DFT results

With MACE-MPA-0 (machine-learned potential), we obtain for CO2 (space group P6222) an energy of formation of -0.7 eV/atom.